Computed values

Within HSE06 hybrid DFT, AuCuSi in F-43m is found to have an average DOS within approximately ±0.2 eV of the Fermi level of 0.301 states/eV per atom and an average Fermi velocity of 13.40 10⁵ m/s.
Within vdW-DF2, InAl8 in I4/mmm is found to have an average DOS within approximately ±0.2 eV of the Fermi level of 0.423 states/eV per atom.
Within r2SCAN meta-GGA, the (010) surface of FeN2 in Pnnm (11.4 Å film) is found to have an average DOS within approximately ±0.2 eV of the Fermi level of 0.440 states/eV per atom.
Within HSE06 hybrid DFT, the Sc3IrGa5(10-10) surface in P-62m (5.7 Å thick film) is found to have an average DOS within approximately ±0.2 eV of the Fermi level of 0.751 states/eV per atom.